LAK on r²SCAN geometries run on low-density non-crystalline InGaZnO4 (mass density 4.75 g/cm³), O atom (bonded to 1 In and 3 Zn; 3.92 Å from the defect) at interstitial H (charge -1; as H on metal; nearest metals Zn at 1.6 Å, In at 2.1 Å, Zn at 2.1 Å, Ga at 3.0 Å and In at 3.2 Å) (remark: such values missed their lab check; a learned potential made the glass; usually not the lowest form at this charge) finished: electric quadrupole coupling constant C_Q of the O-17 nucleus = 2.09 MHz